Calculated properties

* gaseous MgH(NH2)⁻, doublet, anion of: amidohydridomagnesium: ωB97X-D3(BJ) (remark: the ion is at best metastable) distance between the central Mg atom and a coordinating H atom 1.786 Å, Mg–N separation 1.955 Å, ∠H–Mg–N 123 degrees